Formula	Space group	Method	Result
CuIn3Sb2Te2	P-4m2	r2SCAN+rVV10	bulk modulus 49 GPa
AlTa3O9	P-6c2	DFT (r2SCAN)	ΔEf -2.89 eV per atom
NaWO3(310) surface	Pm-3m	DFT (r2SCAN)	work function φ 3.87 eV
BaMgSbF	P4/nmm	DFT (r2SCAN)	bulk modulus 42 GPa
Mn2FeCoP2	Pmc21	DFT (r2SCAN)	shear modulus 99 GPa; Young's modulus of elasticity 245 GPa
CaIF	P4/nmm	DFT (r2SCAN)	bulk modulus 19 GPa
K2NiF4-type Ba2RuO4	I4/mmm	PBEsol+DMFT at 600 K, paramagnetic	DMFT mass enhancement 1/Z 2.60; DMFT electronic specific heat coefficient per formula unit 25.2 mJ/(mol K²); instantaneous local moment (DFT+DMFT) 1.858 μB; long-time local moment from DMFT 1.22 μB; energy gap from paramagnetic DMFT 0.0 eV
K2Ag2SnSe4(10-2) surface	P2/c	r2SCAN+rVV10	surface formation energy 0.38 J m-2
Sr2NiRh	R3m	DFT (r2SCAN)	shear modulus 11 GPa; Young's modulus of elasticity 29 GPa
Cu2Mn3O8	C2/m	DFT (r2SCAN)	net spin moment 0.00 Bohr magnetons per atom
Cd5TeSe4(11-20) surface	P3m1	DFT (r2SCAN)	surface formation energy 0.28 J m-2
Fe2Be(332) surface	I4/mcm	DFT (r2SCAN)	surface formation energy 2.68 J m-2